Computed values

r2SCAN with spin–orbit coupling predicts that cubic PdAl2 in Fm-3m, #225 (remark: not checked against measurements) has an electron-phonon coupling constant λ of 0.416, a transport electron-phonon coupling constant λ_tr of 0.415 and a logarithmic average phonon energy ω_log of 17.9 meV.

r2SCAN predicts that Ni5Ga3 in Cmmm (with the a axis shorter than b) (remark: not checked against measurements) has an electron-phonon coupling constant λ of 0.175, a transport electron-phonon coupling constant λ_tr (along a) of 0.209, a transport electron-phonon coupling constant λ_tr (along b) of 0.201, a transport electron-phonon coupling constant λ_tr (along c) of 0.184 and a logarithmic average phonon energy ω_log of 18.0 meV.

RPBE gives D022 HfGa3 in I4/mmm (remark: not checked against measurements) an electron-phonon coupling constant λ of 0.299, a transport electron-phonon coupling constant λ_tr (along a) of 0.318, a transport electron-phonon coupling constant λ_tr (along c) of 0.290 and a logarithmic average phonon energy ω_log of 13.5 meV.

r2SCAN gives tetragonal Os2Al3 in I4/mmm, #139 (remark: not checked against measurements) an electron-phonon coupling constant λ of 0.229, a transport electron-phonon coupling constant λ_tr (along a) of 0.229, a transport electron-phonon coupling constant λ_tr (along c) of 0.243 and a logarithmic average phonon energy ω_log of 19.6 meV.

PBEsol gives hexagonal LiIr in P-6m2, #187 (remark: not checked against measurements) an electron-phonon coupling constant λ of 0.328, a transport electron-phonon coupling constant λ_tr (along a) of 0.491, a transport electron-phonon coupling constant λ_tr (along c) of 0.395 and a logarithmic average phonon energy ω_log of 14.5 meV.

RPBE predicts that L12 Al3Zr in Pm-3m (remark: not checked against measurements) has an electron-phonon coupling constant λ of 0.396, a transport electron-phonon coupling constant λ_tr of 0.426 and a logarithmic average phonon energy ω_log of 22.8 meV.

r2SCAN predicts that hexagonal SrNi3Ge2 in P63/mmc, #194 (remark: not checked against measurements) has an electron-phonon coupling constant λ of 0.252, a transport electron-phonon coupling constant λ_tr (along a) of 0.266, a transport electron-phonon coupling constant λ_tr (along c) of 0.267 and a logarithmic average phonon energy ω_log of 13.2 meV.

RPBE predicts that Cu3Au-type ScIr3 (remark: not checked against measurements) has an electron-phonon coupling constant λ of 0.924, a transport electron-phonon coupling constant λ_tr of 0.918 and a logarithmic average phonon energy ω_log of 13.0 meV.

PBEsol predicts that beta-MoB (remark: not checked against measurements) has an electron-phonon coupling constant λ of 0.559, a transport electron-phonon coupling constant λ_tr (along a) of 0.587, a transport electron-phonon coupling constant λ_tr (along b) of 0.551, a transport electron-phonon coupling constant λ_tr (along c) of 0.605 and a logarithmic average phonon energy ω_log of 30.0 meV.

PBEsol gives Cr3Si-type Mo3Sn (remark: not checked against measurements) an electron-phonon coupling constant λ of 0.450, a transport electron-phonon coupling constant λ_tr of 0.436 and a logarithmic average phonon energy ω_log of 20.6 meV.

PBEsol gives MgCu2-type HfMo2 (remark: not checked against measurements) an electron-phonon coupling constant λ of 0.279, a transport electron-phonon coupling constant λ_tr of 0.284 and a logarithmic average phonon energy ω_log of 18.3 meV.

r2SCAN gives tetragonal Mg2Rh in I4/mmm, #139 (remark: not checked against measurements) an electron-phonon coupling constant λ of 0.165, a transport electron-phonon coupling constant λ_tr (along a) of 0.162, a transport electron-phonon coupling constant λ_tr (along c) of 0.179 and a logarithmic average phonon energy ω_log of 16.5 meV.

r2SCAN predicts that V2GaC MAX phase (remark: not checked against measurements) has an electron-phonon coupling constant λ of 0.327, a transport electron-phonon coupling constant λ_tr (along a) of 0.371, a transport electron-phonon coupling constant λ_tr (along c) of 0.344 and a logarithmic average phonon energy ω_log of 30.9 meV.

r2SCAN with spin–orbit coupling predicts that purple plague (AuAl2) (remark: not checked against measurements) has an electron-phonon coupling constant λ of 0.355, a transport electron-phonon coupling constant λ_tr of 0.328 and a logarithmic average phonon energy ω_log of 19.4 meV.

PBEsol predicts that monoclinic AuAl in P21/m, #11 (remark: not checked against measurements) has an electron-phonon coupling constant λ of 0.365, a transport electron-phonon coupling constant λ_tr (xx, along a) of 0.369, a transport electron-phonon coupling constant λ_tr (yy, along b) of 0.431, a transport electron-phonon coupling constant λ_tr (zz) of 0.381 and a logarithmic average phonon energy ω_log of 10.1 meV.

PBEsol gives Hf2Si in I4/mcm (remark: not checked against measurements) an electron-phonon coupling constant λ of 0.239, a transport electron-phonon coupling constant λ_tr (along a) of 0.233, a transport electron-phonon coupling constant λ_tr (along c) of 0.276 and a logarithmic average phonon energy ω_log of 16.2 meV.

RPBE gives D019 Al3Y in P63/mmc, #194 (remark: not checked against measurements) an electron-phonon coupling constant λ of 0.283, a transport electron-phonon coupling constant λ_tr (along a) of 0.281, a transport electron-phonon coupling constant λ_tr (along c) of 0.301 and a logarithmic average phonon energy ω_log of 21.2 meV.

PBEsol predicts that cubic ZrP in Fm-3m, #225 (remark: not checked against measurements) has an electron-phonon coupling constant λ of 0.652, a transport electron-phonon coupling constant λ_tr of 0.946 and a logarithmic average phonon energy ω_log of 17.6 meV.

r2SCAN with spin–orbit coupling predicts that cubic Li2AgIn in F-43m, #216 (remark: not checked against measurements) has an electron-phonon coupling constant λ of 0.410, a transport electron-phonon coupling constant λ_tr of 0.402 and a logarithmic average phonon energy ω_log of 12.1 meV.

r2SCAN gives Cr3Si-type Mo3Al (remark: not checked against measurements) an electron-phonon coupling constant λ of 0.332, a transport electron-phonon coupling constant λ_tr of 0.341 and a logarithmic average phonon energy ω_log of 24.7 meV.

PBEsol gives cubic CaCu4In in F-43m, #216 (remark: not checked against measurements) an electron-phonon coupling constant λ of 0.313, a transport electron-phonon coupling constant λ_tr of 0.310 and a logarithmic average phonon energy ω_log of 14.6 meV.

r2SCAN gives tetragonal YRh2Si2 in I4/mmm, #139 (remark: not checked against measurements) an electron-phonon coupling constant λ of 0.335, a transport electron-phonon coupling constant λ_tr (along a) of 0.348, a transport electron-phonon coupling constant λ_tr (along c) of 0.331 and a logarithmic average phonon energy ω_log of 23.9 meV.

r2SCAN predicts that FeB-type HfSi in Pnma, #62 (remark: not checked against measurements) has an electron-phonon coupling constant λ of 0.145, a transport electron-phonon coupling constant λ_tr (along a) of 0.145, a transport electron-phonon coupling constant λ_tr (along b) of 0.147, a transport electron-phonon coupling constant λ_tr (along c) of 0.141 and a logarithmic average phonon energy ω_log of 20.7 meV.

r2SCAN gives CsCl-type PdAl (remark: not checked against measurements) an electron-phonon coupling constant λ of 0.431, a transport electron-phonon coupling constant λ_tr of 0.517 and a logarithmic average phonon energy ω_log of 14.1 meV.